Q: What does PBEsol give for the (0001) surface plane of α-quartz SiO₂ (P3₁21, #152) (film 9.2 angstroms in thickness) (remark: doubtful: it includes the strain energy of another functional's geometry)?
A: The surface energy γ is 2.29 J/m².
Experimentally, SiO2 (quartz, P3121) has a mean surface energy of 0.78 J/m² (powder).

Task: estimate the PBE+D3(BJ) result for ordered AuBr₀.₂₅Cl₀.₇₅ (Imm2, #44).
Answer: average distance d_avg from Br to the 2 nearest atoms 2.428 angstrom

Q: What does PBE give for tetragonal TiPbO₃?
A: The a-axis lattice constant is 3.842 angstrom, the c-axis length is 4.760 angstrom, the crystal density is 7.162 g/cm3, the average distance from each atom to its closest neighbor is 1.993 angstrom and the average distance d_avg from Pb to the 4 nearest atoms is 2.488 angstrom.
Measurements on it find a = 3.904, c = 4.151 Å (tetragonal) and a density of 7.9 g/cm³ (single crystal).

Q: What does PBE give for NiAs-type BiNi (P6₃/mmc, #194)?
A: The density of states within about 0.4 eV of the Fermi energy is 0.664 states/eV per atom.